compound  symmetry  case  theory  result
CaBi2HfO6  R3  Bi vacancy, site 3a at 0 0 0.71, in the growth that favours it most  r2SCAN with HSE06 band edges  defect formation energy at the valence band maximum (q = +3) 0.73 eV; defect formation energy at the valence band maximum (q = -3) 6.62 eV
BiSe₂  C2/m, no. 12  hydrogen in an interstitial position  r2SCAN+rVV10 with HSE06 band edges  transition level (+/-) above Ev 0.62 eV; transition level (+/-) below Ec 0.17 eV
MgCo₆P₄  P6̄m2, no. 187  -  r2SCAN meta-GGA  shortest Co–P distance 2.17 angstrom; shortest Mg–P distance 2.68 angstrom
Sn₃Bi₂Sb₆  R3̄m, no. 166  antimony hopping between interstitial positions, path: the easiest  r2SCAN+rVV10 on a learned potential's paths  E_mig 0.48 eV